formula & space group & case & theory & remark & 3D migration barrier [eV] & highest saddle-point energy for solute jumps, relative to the most stable solute–vacancy pair [eV] \\
\hline
AlRh & Pm$\bar{3}$m & cobalt diffusion via vacancies, on Al's site, paired with a vacancy of Al & optB86b-vdW on r2SCAN geometries & not checked against measurements; activation energies built on it missed their lab check & 2.44 & 2.44 \\